Computed values

## CaAl2Ge2(10-10) slab (space group P-3m1), terminated by a half layer of Ca, with AlGe beneath
r²SCAN results
tensile surface stress averaged over directions: 0.0 N/m

## YbAu2Si2 (space group I4/mmm), (103) surface, ending in Au over Si
r²SCAN results
tensile surface stress averaged over directions: 1.0 N/m

## YSn2(001) slab (space group Cmcm), terminated by a half layer of YSn2, with YSn2 beneath
r²SCAN results
tensile surface stress averaged over directions: 1.2 N/m

## Fe3Al8(001) slab (space group C2/c), Al-terminated, with Fe, Al and Al beneath
r²SCAN results
tensile surface stress averaged over directions: 0.6 N/m

## D0a NbPt3(001) slab, terminated by 2 Pt, with NbPt beneath
r²SCAN results
tensile surface stress averaged over directions: 2.8 N/m

## clinosafflorite (cobalt diarsenide), (001) surface, As-terminated, with As and Co beneath
r²SCAN results
tensile surface stress averaged over directions: -0.4 N/m

## Cs3AsSe4 (space group Pnma), (001) surface, ending in Se over 2 Cs
r2SCAN+rVV10 results
tensile surface stress averaged over directions: 0.2 N/m

## CuAl(001) slab (space group Pmma), Cu-terminated, with Al beneath
r²SCAN results
tensile surface stress averaged over directions: 2.1 N/m

## γ-Cu3Sn(110) slab, Cu3Sn-terminated, with Cu3Sn beneath
r²SCAN results
tensile surface stress averaged over directions: 2.6 N/m

## Ti4CrC5(10-110) slab (space group R-3m), Ti4CrC5-terminated, with Ti4CrC5 beneath
r²SCAN results
tensile surface stress averaged over directions: 4.2 N/m

## HfRh4Al3(11-20) slab (space group R-3m), HfRh4Al3-terminated, with HfRh4Al3 beneath
r²SCAN results
tensile surface stress averaged over directions: 4.5 N/m

## NiFe5O8(10-11) slab (space group R-3m), terminated by a half layer of Fe, with Fe and 4 O beneath
r²SCAN results
tensile surface stress averaged over directions: -2.0 N/m